DFT results

* amorphous In-Ga-O with In:Ga = 2:1, In atom (bonded to 6 O; to 7 O without the defect; 2.36 Å from the defect) at an O vacancy (charge 0; the missing O was bonded to 1 In and 2 Ga; nearest metals Ga at 1.7 Å, Ga at 2.0 Å, In at 2.4 Å, In at 2.9 Å and Ga at 3.7 Å): r²SCAN (remark: such values missed their lab check, which had only other elements; a learned potential made the glass; it may ionize in a larger cell) ¹¹⁵In NMR quadrupolar coupling parameter C_Q -180 MHz, ηQ 0.52
* a-InGaZnO (In:Ga:Zn = 4:1:1), In atom (bonded to 6 O; 3.56 Å from the defect) at an O vacancy (charge +2; the missing O was bonded to 3 In and 2 Zn; nearest metals In at 2.3 Å, Zn at 2.5 Å, In at 2.5 Å, Zn at 2.5 Å and In at 2.6 Å): r²SCAN (remark: such values missed their lab check, which had only other elements; a learned potential made the glass; includes a lasting rearrangement of the glass) ¹¹⁵In NMR quadrupolar coupling parameter C_Q 90 MHz, ηQ 0.52
* amorphous In-Zn-O with In:Zn = 1:2, In atom (bonded to 6 O; 2.85 Å from the defect) at interstitial H (charge -1; as a hydroxyl; nearest metals In at 2.5 Å, In at 2.6 Å, In at 2.8 Å, In at 2.9 Å and In at 3.3 Å): HSE06 on r2SCAN geometries (remark: such values missed their lab check, which had only other elements; a learned potential made the glass; metals trap two of the electrons, and in HSE06 such forms are almost never as stable as charge +1; includes a lasting rearrangement of the glass) ¹¹⁵In NMR quadrupolar coupling parameter C_Q -157 MHz
* amorphous In-Zn-O with In:Zn = 2:1, In atom (bonded to 6 O; 3.82 Å from the defect) at an O vacancy holding one H (charge -1; as H on metal; the missing O was bonded to 3 In; nearest metals In at 1.9 Å, In at 2.0 Å, In at 2.7 Å, Zn at 3.0 Å and Zn at 3.1 Å): HSE06 on r2SCAN geometries (remark: such values missed their lab check, which had only other elements; a learned potential made the glass; it may ionize in a larger cell; metals trap two of the electrons, and in HSE06 such forms are almost never as stable as charge +1) ¹¹⁵In NMR quadrupolar coupling parameter C_Q -95 MHz
* amorphous In-Zn-O with In:Zn = 5:1, In atom (bonded to 5 O at 2.06 to 2.21 Å) (the higher in coupling of 2 such), undefected host, quenched structure no. 6: HSE06 on r2SCAN geometries (remark: such values missed their lab check, which had only other elements; a learned potential made the glass) ¹¹⁵In NMR quadrupolar coupling parameter C_Q 352 MHz
* a-InGaZnO (In:Ga:Zn = 2:3:1), In atom (bonded to 6 O at 2.17 to 2.28 Å), undefected host, quenched structure no. 8: HSE06 on r2SCAN geometries (remark: such values missed their lab check, which had only other elements; a learned potential made the glass; the sign means little, as η is near 1) ¹¹⁵In NMR quadrupolar coupling parameter C_Q 89 MHz
* a-InGaZnO (In:Ga:Zn = 1:2:1), In atom (bonded to 4 O and 1 H; to 5 O without the defect; 2.00 Å from the defect) at an O vacancy holding one H (charge -1; as H on metal; the missing O was bonded to 1 In, 1 Ga and 1 Zn; nearest metals Ga at 1.6 Å, Zn at 1.7 Å, In at 2.5 Å, Zn at 3.2 Å and Ga at 3.2 Å): LAK on r2SCAN geometries (remark: such values missed their lab check, which had only other elements; a learned potential made the glass; metals trap two of the electrons, and in HSE06 such forms are almost never as stable as charge +1; the sign means little, as η is near 1) ¹¹⁵In NMR quadrupolar coupling parameter C_Q -187 MHz
* a-InGaZnO (In:Ga:Zn = 3:2:1), In atom (bonded to 5 O; 3.54 Å from the defect) at interstitial H (charge -1; as H on metal; nearest metals Ga at 1.7 Å, Zn at 1.7 Å, Ga at 2.4 Å, In at 2.9 Å and In at 2.9 Å): LAK on r2SCAN geometries (remark: such values missed their lab check, which had only other elements; a learned potential made the glass; usually not the lowest form at this charge) ¹¹⁵In NMR quadrupolar coupling parameter C_Q 262 MHz
* amorphous In-Ga-O with In:Ga = 1:1, In atom (neighbours O at 2.05, 2.10, 2.14 and 2.35 Å; H at 1.80 Å; nearest metal Ga at 3.15 Å; 1.8 Å from the defect) at interstitial H (charge -1; as H on metal; nearest metals In at 1.8 Å, In at 2.0 Å, Ga at 3.1 Å, Ga at 3.5 Å and Ga at 3.7 Å): r²SCAN (remark: such values missed their lab check, which had only other elements; a learned potential made the glass; usually not the lowest form at this charge) ¹¹⁵In NMR quadrupolar coupling parameter C_Q 183 MHz, ηQ 0.45
* amorphous In-Ga-O with In:Ga = 1:2, In atom (bonded to 6 O and 1 H; to 6 O without the defect; 2.11 Å from the defect) at an O vacancy with one H 2.3 Å away (charge -1; as H on metal; the missing O was bonded to 1 In and 3 Ga; the metals nearest to the vacant site are Ga at 1.6 Å, Ga at 1.7 Å, Ga at 2.3 Å, In at 2.7 Å and Ga at 3.3 Å): HSE06 on r2SCAN geometries (remark: such values missed their lab check, which had only other elements; a learned potential made the glass; metals trap two of the electrons, and in HSE06 such forms are almost never as stable as charge +1) ¹¹⁵In NMR quadrupolar coupling parameter C_Q 140 MHz
* a-InGaZnO (In:Ga:Zn = 10:1:1), In atom (bonded to 6 O; 3.80 Å from the defect) at an O vacancy holding one H (charge +1; as H on metal; the missing O was bonded to 4 In; nearest metals In at 2.1 Å, In at 2.1 Å, In at 2.5 Å, In at 2.9 Å and Zn at 3.7 Å): LAK on r2SCAN geometries (remark: such values missed their lab check, which had only other elements; a learned potential made the glass) ¹¹⁵In NMR quadrupolar coupling parameter C_Q 237 MHz
* amorphous In-Ga-O with In:Ga = 3:1, In atom (bonded to 5 O; to 6 O without the defect; 2.45 Å from the defect) at an O vacancy holding one H (charge -1; as H on metal; the missing O was bonded to 3 In and 1 Ga; nearest metals Ga at 1.7 Å, In at 1.9 Å, In at 2.4 Å, In at 2.5 Å and In at 3.6 Å): r²SCAN (remark: such values missed their lab check, which had only other elements; a learned potential made the glass; it may ionize in a larger cell; metals trap two of the electrons, and in HSE06 such forms are almost never as stable as charge +1) ¹¹⁵In NMR quadrupolar coupling parameter C_Q 313 MHz, ηQ 0.68
* a-In2O3, In atom (bonded to 5 O; to 6 O without the defect; 2.52 Å from the defect) at an O vacancy (charge +2; the missing O was bonded to 3 In; nearest metals In at 2.1 Å, In at 2.2 Å, In at 2.5 Å, In at 3.4 Å and In at 3.8 Å): HSE06 on r2SCAN geometries (remark: such values missed their lab check, which had only other elements; a learned potential made the glass) ¹¹⁵In NMR quadrupolar coupling parameter C_Q 293 MHz
* amorphous In-Ga-Zn oxide (In:Ga:Zn = 2:1:3), In atom (bonded to 6 O at 2.11 to 2.31 Å), defect-free, quenched sample 4: r²SCAN (remark: such values missed their lab check, which had only other elements; a learned potential made the glass) ¹¹⁵In NMR quadrupolar coupling parameter C_Q 210 MHz, ηQ 0.43
* amorphous In-Zn-O with In:Zn = 1:1, In atom (bonded to 5 O; 3.76 Å from the defect) at an O vacancy (charge 0; the missing O was bonded to 1 In and 3 Zn; nearest metals In at 1.5 Å, Zn at 1.9 Å, Zn at 2.2 Å, Zn at 2.9 Å and Zn at 3.3 Å): LAK on r2SCAN geometries (remark: such values missed their lab check, which had only other elements; a learned potential made the glass) ¹¹⁵In NMR quadrupolar coupling parameter C_Q 171 MHz